At the transition-state theory on ωB97M-V//r2SCAN+rVV10 level, the reaction AlMe3 → AlMe2* + Me* (dissociative adsorption) on bare InAs(110) facet (1.57 nm² supercell) (remark: r2SCAN+rVV10 missed its lab check on barriers) shows a log10(k/s⁻¹) from the adsorbed state at 100 °C of 7.1, a log10(k/s⁻¹) from the adsorbed state at 200 °C of 8.4, a log10(k/s⁻¹) from the adsorbed state at 300 °C of 9.2 and a log10(k/s⁻¹) from the adsorbed state at 400 °C of 9.8.
According to transition-state theory on rev-vdW-DF2//r2SCAN+rVV10, the reaction Si(SiH3)4(g) → Si(SiH3)3* + SiH3* (dissociative adsorption) at the two atoms of one dimer (bare Ge and bare Ge) on otherwise H-covered Ge(001)-2×1 (2.56 nm² cell) (remark: r2SCAN+rVV10 missed its lab check on barriers; a lower path may exist) has a log10(k/s⁻¹) from the adsorbed state at 300 °C of 4.2, a log10(k/s⁻¹) from the adsorbed state at 400 °C of 5.4 and a log10(k/s⁻¹) from the adsorbed state at 500 °C of 6.2.
At the transition-state theory on HSE06-D3(BJ)//r2SCAN+rVV10 level, the reaction Y-O-H* + SiMe3(NMe2) → Y-O-SiMe3* + HNMe2 (next cycle's ligand exchange; following O-H* + YCp3 → O-Y(C5H5)2* + CpH and then O-Y(C5H5)2* + H2O → O-Y(C5H5)(OH)* + CpH and then O-Y(C5H5)(OH)* + H2O → O-Y(OH)2* + CpH; the grafted Y is bonded to three O and one OH of the surface) on α-cristobalite SiO2(101) with a single-silanol density of 4.9 nm⁻² (cell area 1.63 nm²) (remark: r2SCAN+rVV10 missed its lab check on barriers; a barrierless path may exist; a surface group had already gained or lost an atom, unlike in the equation; the reference surface relaxed to a lower form; the starting fragment isn't quite the equation's) shows a log10(k/s⁻¹) from the adsorbed state at 100 °C of -6.7, a log10(k/s⁻¹) from the adsorbed state at 200 °C of -2.8, a log10(k/s⁻¹) from the adsorbed state at 300 °C of -0.3 and a log10(k/s⁻¹) from the adsorbed state at 400 °C of 1.5.
At the transition-state theory on HSE06-D3(BJ)//r2SCAN+rVV10 level, the reaction Te(C2H5)2(g) → TeC2H5* + C2H5* (dissociative adsorption; TeC2H5 goes to the Ga atom and C2H5 to the P atom) at two bonded surface atoms (bare Ga and bare P) on clean GaP(110) surface (cell area 1.25 nm²) (remark: r2SCAN+rVV10 missed its lab check on barriers) shows a log10(k/s⁻¹) from the adsorbed state at 400 °C of -1.2, a log10(k/s⁻¹) from the adsorbed state at 550 °C of 1.6 and a log10(k/s⁻¹) from the adsorbed state at 700 °C of 3.5.
At the transition-state theory on HSE06-D3(BJ)//r2SCAN+rVV10 with a CCSD(T) cluster correction level, the reaction N-H* + Si(OMe)4 → N-Si(OMe)3* + MeOH (first ligand exchange) on β-Si3N4(0001) with respective NH2 and NH surface densities of 6.0 and 6.0 nm⁻² (cell area 1.50 nm²) (remark: r2SCAN+rVV10 missed its lab check on barriers; a higher saddle may lie on the way) shows a log10(k/s⁻¹) from the adsorbed state at 100 °C of -3.1, a log10(k/s⁻¹) from the adsorbed state at 200 °C of 0.1, a log10(k/s⁻¹) from the adsorbed state at 300 °C of 2.3 and a log10(k/s⁻¹) from the adsorbed state at 400 °C of 3.8.
According to transition-state theory on r2SCAN+rVV10, the reaction Ti(NMe2)4 → Ti(NMe2)3* + NMe2* (dissociative adsorption) on clean Ta(110) (1.23 nm² supercell) (remark: this method missed its lab check on barriers) has a log10(k/s⁻¹) from the adsorbed state at 100 °C of 7.1, a log10(k/s⁻¹) from the adsorbed state at 200 °C of 8.2, a log10(k/s⁻¹) from the adsorbed state at 300 °C of 9.0 and a log10(k/s⁻¹) from the adsorbed state at 400 °C of 9.5.
According to transition-state theory on ωB97M-V//r2SCAN+rVV10, the ligand transfer O* + SiF4 → O-SiF3* + F*, which hands F to a top Zn atom (originally bonded to 3 O) on unmodified (10-10) surface of B4-type (wurtzite) ZnO (1.34 nm² supercell) (remark: not checked against measurements; a higher saddle may lie on the way; the saddle covers only a later part of the step) has a log10(k/s⁻¹) from the adsorbed state at 150 °C of 7.5, a log10(k/s⁻¹) from the adsorbed state at 250 °C of 8.6 and a log10(k/s⁻¹) from the adsorbed state at 350 °C of 9.3.
At the transition-state theory on ωB97M-V//r2SCAN+rVV10 level, the reaction NH2* → NH* + H* (decomposition of an adsorbed fragment; the group's H moves to a surface C atom that is bonded to its site) at the two atoms of one dimer (C-NH2 and bare C) on otherwise H-covered diamond(001)-2×1 (1.01 nm² cell) (remark: r2SCAN+rVV10 missed its lab check on barriers) shows a log10 of the rate constant in s⁻¹ from the start of the path at 700 °C of 5.0, a log10 of the rate constant in s⁻¹ from the start of the path at 900 °C of 6.4 and a log10 of the rate constant in s⁻¹ from the start of the path at 1100 °C of 7.4.
According to transition-state theory on r2SCAN+rVV10, the reaction O-H* + O-Zr(NMe2)3* → (O)2Zr(NMe2)2* + HNMe2 (later ligand exchange; following O-H* + Zr(NMe2)4 → O-Zr(NMe2)3* + HNMe2; the grafted Zr is bonded to one O and two OH of the surface) on hydroxylated (0001) slab of hexagonal La2O3 bearing 10.0 OH per square nanometer of surface (1.20 nm² supercell) (remark: this method missed its lab check on barriers) has a log10 of the rate constant in s⁻¹ at 100 °C of 10.2, a log10 of the rate constant in s⁻¹ at 200 °C of 10.7, a log10 of the rate constant in s⁻¹ at 300 °C of 11.1 and a log10 of the rate constant in s⁻¹ at 400 °C of 11.3.
According to transition-state theory on r2SCAN+rVV10, the reaction Si-H* + In(acac)3 → Si-In(acac)2* + Hacac (ligand exchange on a hydrogen-ended surface) on Si(100)-(2×1), with one H on each dimer atom (1.18 nm² cell) (remark: not checked against measurements; crowded by its periodic images) has a log10(k/s⁻¹) from the adsorbed state at 100 °C of -8.7, a log10(k/s⁻¹) from the adsorbed state at 200 °C of -4.2, a log10(k/s⁻¹) from the adsorbed state at 300 °C of -1.2 and a log10(k/s⁻¹) from the adsorbed state at 400 °C of 1.0.
At the transition-state theory on r2SCAN+rVV10 level, the reaction F* + H* → HF(g) (recombinative desorption) at two bonded surface atoms (Si-F and C-H) on otherwise hydrogen-covered (11-20) face of 4H-SiC (cell area 1.07 nm²) (remark: this method missed its lab check on barriers; the products lie above the transition state) shows a log₁₀(k/s⁻¹) for barrier crossing at 1100 °C of -0.4, a log₁₀(k/s⁻¹) for barrier crossing at 1350 °C of 1.8 and a log₁₀(k/s⁻¹) for barrier crossing at 1600 °C of 3.5.
At the transition-state theory on r2SCAN+rVV10 level, the ligand transfer F* + SiCl(CH3)3 → Cl* + SiF(CH3)3, which hands Cl to a top Hf atom (originally bonded to 5 F and 1 O) on amorphous HfO2 with 6.7 F per nm² (1.19 nm² cell) (remark: this method missed its lab check on barriers; one patch of a glass that a learned potential made; the barrier may be largely the molecule's release from another site; the surface is metastable, as it has a lower form) shows a log10(k/s⁻¹) from the adsorbed state at 150 °C of 0.4, a log10(k/s⁻¹) from the adsorbed state at 250 °C of 2.7 and a log10(k/s⁻¹) from the adsorbed state at 350 °C of 4.2.
At the transition-state theory on RPBE//r2SCAN+rVV10 level, the reaction S (adatom) + Si (top layer) → S (top layer) + Si (adatom) (an adatom's exchange into the top layer) on clean strained Si(001)-(2×1), ε_∥ = +3.0% (2.51 nm² supercell) (remark: not checked against measurements; a bare dimer is flat rather than buckled in some state; a lower path may exist; a structure isn't fully relaxed; on this stretched face a flat dimer may be lower; this method's largest rise lies between other states) shows a log10[k(400 °C)/s⁻¹], starting from an intermediate of -2.3, a log10[k(600 °C)/s⁻¹], starting from an intermediate of 1.3, a log10[k(800 °C)/s⁻¹], starting from an intermediate of 3.5 and a log10[k(1000 °C)/s⁻¹], starting from an intermediate of 5.1.
At the transition-state theory on ωB97M-V//r2SCAN+rVV10 level, the ligand transfer F* + AlCl2(CH3) → Cl* + AlFCl(CH3), which hands Cl to a top Zr atom (originally bonded to 6 F) on β-ZrF4 (-111) facet (1.80 nm² supercell) (remark: r2SCAN+rVV10 missed its lab check on barriers; a higher saddle may lie on the way; the products lie above the transition state) shows a log10(k/s⁻¹) from the adsorbed state at 150 °C of 5.4, a log10(k/s⁻¹) from the adsorbed state at 250 °C of 6.8 and a log10(k/s⁻¹) from the adsorbed state at 350 °C of 7.8.
At the transition-state theory on RPBE//r2SCAN+rVV10 level, the etch step (*N)(*O)2Si(OH) + H2O(g) + H2O(g) → (*N)(*O)Si(OH)2 + *OH + H2O(g) (H2O breaking the Si-O back bond, with a second H2O as the proton's relay) on amorphous Si2N2O with 1.7 × 10¹⁴ NH2/cm², 3.4 × 10¹⁴ OH/cm² and 3.4 × 10¹⁴ NH/cm² (Si center with bond distances of 1.62, 1.63 and 1.63 Å to O and 1.71 Å to N before reaction, 1.63 Å bond cleaved, 1.18 nm² simulation cell) (remark: r2SCAN+rVV10 missed its lab check on barriers; its edge-sharing tetrahedra may be unusually reactive; one patch of a glass that a learned potential made; one site of one small amorphous model; the surface is metastable, as it has a lower form; this method's largest rise lies between other states) shows a log10(k/s⁻¹) for barrier crossing from the adsorbed state at 25 °C of -9.9, a log10(k/s⁻¹) for barrier crossing from the adsorbed state at 250 °C of -0.9 and a log10(k/s⁻¹) for barrier crossing from the adsorbed state at 600 °C of 3.8.
At the transition-state theory on rev-vdW-DF2//r2SCAN+rVV10 level, the reaction CH3* + H* → CH4(g) (recombinative desorption) at neighbouring atoms of two dimers in one row (Ge-CH3 and Sn-H) on Ge(001)-(2×1), bare except at the reaction site (2.56 nm² supercell) (remark: r2SCAN+rVV10 missed its lab check on barriers) shows a log10 of the rate constant in s⁻¹ at 300 °C of -4.8, a log10 of the rate constant in s⁻¹ at 400 °C of -2.1 and a log10 of the rate constant in s⁻¹ at 500 °C of -0.1.